Calculated properties

D019 WCo3 (P63/mmc), -1% uniaxial strain along [0001]
functional: LDA
net magnetic moment: 0.09 μB per atom

TiAs (P-6m2), -3% biaxial strain in the (0001) plane, other dimensions held
functional: r²SCAN
net magnetic moment: 0.43 μB per atom

orthorhombic FeCoNi4 (Pmm2)
functional: BEEF-vdW
net magnetic moment: 1.15 μB per atom

orthorhombic NiTaO4 (F222), constrained to the FeTaO4 lattice
functional: HISS
net magnetic moment: 0.00 μB per atom

tetragonal VSn3 (I4/mmm)
functional: HISS
net magnetic moment: 0.80 μB per atom

orthorhombic Cr2Ni3Pt3 (Fmmm)
functional: v2-sregTM
net magnetic moment: 0.55 μB per atom

orthorhombic Mn2OsSi (Pmmm), (100) in-plane biaxial strain of -1.2%
functional: PBEsol+SOC
remark: doubtful
net magnetic moment: 0.51 μB per atom

tetragonal FeCo2In4 (I4/mmm)
functional: LDA
remark: doubtful
net magnetic moment: 0.03 μB per atom